Computed values

An In atom (bonded to 5 O; 3.48 Å from the defect) at an O vacancy holding one H (charge +1; as H on metal; the missing O was bonded to 1 In and 2 Ga; nearest metals Ga at 2.1 Å, In at 2.5 Å, Ga at 2.6 Å, Ga at 3.2 Å and Ga at 3.4 Å) in amorphous indium gallium zinc oxide with an atomic ratio of In:Ga:Zn = 1:4:1 was studied in HSE06 on r²SCAN geometries (remark: such values missed their lab check, which had only other elements; a learned potential made the glass), where its indium-115 quadrupolar coupling C_Q equals -167 MHz.